HfZr3O8 (space group C222); LDA; computed band gap 3.9 eV
Ba2TiVO6 (space group P4/mmm); LDA; magnetic moment 0.1 μB per atom
HfW5CN5 (space group P3m1); LDA (remark: doubtful: it includes the strain energy of another functional's geometry); formation energy -0.7 eV per atom
YSeH (space group P-6m2), biaxially strained by +1.5% in the (0001) plane, cell otherwise fixed; GW (G0W0@LDA); computed band gap 2.2 eV
PdPt3 (space group Pm-3m), +1.2% shear strain between [110] and [001]; PBE; density of states within about 0.2 eV of the Fermi level 1.876 states/eV per atom; energy relative to the unstrained cell 0.478 meV/atom; shear stress 0.871 GPa
InGa5N6 (space group Cm), +1% uniaxial strain parallel to [001]; WC; computed smallest direct gap 1.141 eV
molybdenum (space group Im-3m); LDA; density of states within about 0.2 eV of the Fermi level 0.618 states/eV per atom; mean Fermi velocity 8.160 10⁵ m/s; shear modulus (Hill average) 128.8 GPa; Young's modulus (Hill average) 336.7 GPa; elastic constant C11 511.4 GPa; elastic constant C12 181.2 GPa; vs experiment: shear modulus 125 GPa (bcc, polycrystal), Young's modulus 343 GPa (bcc), C11 455 GPa (single crystal), C12 176 GPa (single crystal, 293 K, ultrasonic)
CdAl2SnO6 (space group P-3m1), +1.5% biaxial strain in the (0001) plane; rev-vdW-DF2; lowest optical phonon at the zone centre (negative if imaginary) 67.04 cm⁻¹
MnPtNi2 (space group C2/m); MACE-MPA-0 (machine-learned potential) (remark: without LO-TO splitting); highest zone-center phonon 241 cm⁻¹
Li3Zn2SbO6 (space group C2/m); HSE06@PBE; computed smallest direct gap 4.870 eV
Cu6Zn (space group R-3m), biaxially strained by +1.5% in the (0001) plane; PBE; density of states within about 0.2 eV of the Fermi level 0.286 states/eV per atom
MnFe2Ga (space group I4/mmm), +1.5% biaxial strain in the (001) plane; PBEsol; density of states within about 0.4 eV of the Fermi level 0.879 states/eV per atom; largest spin moment on one atom 2.311 μB; mean in-plane stress, positive in tension 5.010 GPa